Tl2NpI2Br4 (C2/m); r²SCAN+rVV10 shifted to the HSE06 gap; long-wavelength index of refraction 2.11; electronic part of the relative permittivity (ε_el) 4.43; n at 589 nm 2.21; Δn(λ → ∞) 0.039; birefringence Δn at 589 nm 0.063; direct optical absorption onset E_onset at 1 μm⁻¹ 2.77 eV
NaCo2(SO3)2(OH)·H2O (P-1); r²SCAN+U+rVV10 shifted to the HSE06 gap; long-wavelength index of refraction 1.71; electronic part of the relative permittivity (ε_el) 2.91; n at 589 nm 1.73; Δn(λ → ∞) 0.096; birefringence Δn at 589 nm 0.101; Abbe number V_d 47
CsNaAgCl3 (P2_1/m); r²SCAN+rVV10 shifted to the HSE06 gap; long-wavelength index of refraction 1.69; electronic part of the relative permittivity (ε_el) 2.87; n at 589 nm 1.72; Δn(λ → ∞) 0.015; birefringence Δn at 589 nm 0.016; Abbe number V_d 38
NaPtUS3 (Cmcm); r²SCAN shifted to the HSE06 gap; long-wavelength index of refraction 3.20; electronic part of the relative permittivity (ε_el) 10.2; n at 589 nm 2.76; Δn(λ → ∞) 0.903; birefringence Δn at 589 nm 0.092; direct optical absorption onset E_onset at 1 μm⁻¹ 1.26 eV